Computed values

Experiment gives RbBr (Fm-3m) a formation enthalpy of -394.6 kJ/mol (cubic, 298 K). According to PET-MAD-S 1.6 (machine-learned potential), B1 RbBr has an E_f of -2.10 eV per atom.

At the LDA level, Sc3In2N5 [Immm] shows an E_f of -1.35 eV per atom.

At the PBEsol level, HfTi3O8 [Immm] shows an E_f of -3.25 eV per atom.

According to MACE-MPA-0 (machine-learned potential), Tl2As2TiS6 [P-3] has an E_f of -0.53 eV per atom.